{"compound": "Li3MgPdAu3", "space_group": "R-3m", "method": "r2SCAN", "average volume per atom [Å³/atom]": 15.2}
{"compound": "LuRh2As2", "space_group": "I4/mmm", "method": "r2SCAN", "min. optical phonon freq. [1/cm]": 46, "ω_max(Γ) without LO-TO splitting [1/cm]": 289, "frequency of Lu vibrating in phase with its periodic images [1/cm]": 69}
{"compound": "Ni2CeRbAs2", "space_group": "No. 164", "method": "PBEsol", "300 K nanowire resistivity for a square cross section 8 nm on a side [μΩ·cm]": 35.3}
{"compound": "KBeAs", "space_group": "P63/mmc", "method": "r2SCAN+rVV10", "average volume per atom [Å³/atom]": 22.3}
{"compound": "AlSc3Li3Ge2", "space_group": "No. 189", "method": "PBEsol with the coupling to phonons", "Sommerfeld coefficient [mJ/(mol K²)]": 5.14}
{"compound": "t-SnBaF4", "method": "rev-vdW-DF2, an upper bound", "ferroelectric double-well depth [meV per atom]": 0.0, "polarization switching barrier [meV per atom]": 0.0}
{"compound": "ErOCl", "space_group": "No. 166", "system": "temperature: 300", "method": "Boltzmann equation in r2SCAN+rVV10", "average lattice thermal conductivity at 300 K from the Boltzmann transport equation with r2SCAN [W/m-K]": 13.51, "lattice thermal conductivity along the least conductive direction at 300 K (BTE, r2SCAN) [W/m-K]": 1.41, "lattice thermal conductivity anisotropy κ_max/κ_min at 300 K (dispersion-corrected r2SCAN)": 13.9, "r2SCAN+vdW average phonon linewidth-to-frequency ratio at 300 K [%]": 1.0, "off-diagonal share of the lattice thermal conductivity at 300 K from r2SCAN Boltzmann transport [%]": 0.0}
{"compound": "SnHgNa", "space_group": "No. 194", "method": "r2SCAN+rVV10", "magnetic moment per atom [μB/atom]": 0.00}
{"compound": "Cd2OCl2", "space_group": "No. 70", "method": "r2SCAN+rVV10", "magnetic moment per atom [μB/atom]": 0.00}
{"compound": "Tm3Li2PS4", "space_group": "No. 156", "method": "Boltzmann equation in r2SCAN", "off-diagonal share of the lattice thermal conductivity at 300 K from r2SCAN Boltzmann transport [%]": 5, "average lattice thermal conductivity at 300 K from the Boltzmann transport equation with r2SCAN [W/m-K]": 3.39, "ratio of the largest to the smallest principal lattice thermal conductivity at 300 K calculated with r2SCAN": 6.5, "lattice thermal conductivity along the least conductive direction at 300 K (r2SCAN) [W/m-K]": 0.72, "mean phonon Γ/ω (r2SCAN, 300 K) [%]": 4.7}
{"compound": "AgFeNa2As2", "space_group": "No. 115", "method": "r2SCAN, averaged at 300 K", "mean hole effective mass mh* [m0]": 0.38}
{"compound": "ZnCaK4Se4", "space_group": "No. 23", "method": "r2SCAN", "enthalpy of formation [eV per atom]": -1.42}